First-principles data

At the r2SCAN level, Ga2Sb4N3P3 (P3m1) shows a density of 5.087 g/cm³, a mean distance to the nearest neighbour of 2.304 Å, a lattice constant a of 3.653 Å, a lattice constant c of 21.51 Å and a mean distance from the Sb site to its first shell of neighbours of 2.501 Å.
According to HSE06, Ba2PbMoO6 (I4/m) has a density of 7.031 g/cm³, a mean distance to the nearest neighbour of 2.132 Å, a lattice constant a of 6.029 Å, a lattice constant c of 8.756 Å and a mean distance from the Pb site to its 6 nearest neighbours of 2.474 Å.
According to r2SCAN, SnSbO4 (I-4m2) has a density of 5.847 g/cm³, a mean distance to the nearest neighbour of 2.089 Å, a lattice constant a of 4.060 Å, a lattice constant c of 10.49 Å and a mean distance from the Sb site to its 6 nearest neighbours of 2.111 Å.
According to r2SCAN+D3(BJ), C6H12S2 (P-1) has a density of 1.243 g/cm³, a mean distance to the nearest neighbour of 1.171 Å, a lattice constant a of 4.466 Å, a lattice constant b of 9.442 Å, a lattice constant c of 10.29 Å and a mean distance from the S site to its first shell of neighbours of 1.725 Å.
According to rev-vdW-DF2, PdCrSe4 (P2/m) (spins alternating (100) planes) has a density of 6.534 g/cm³ and a mean distance to the nearest neighbour of 2.495 Å.
At the PBEsol level, CoIrNi2Cu2 (C2/m) shows a density of 11.98 g/cm³, a mean distance to the nearest neighbour of 2.470 Å, a lattice constant a of 10.95 Å, a lattice constant b of 2.547 Å, a lattice constant c of 5.061 Å and a β of the conventional cell of 103.2 °.
At the r2SCAN level, Rh2CuNiAl2 (Cmmm) shows a density of 6.882 g/cm³, a mean distance to the nearest neighbour of 2.455 Å, a lattice constant a of 7.821 Å, a lattice constant b of 8.597 Å and a lattice constant c of 5.484 Å.
At the r2SCAN level, HfV4C5 (R-3m) shows a density of 7.647 g/cm³, a mean distance to the nearest neighbour of 2.105 Å, a lattice constant a of 3.013 Å, a lattice constant c of 36.66 Å and a mean distance from the V site to its 6 nearest neighbours of 2.100 Å.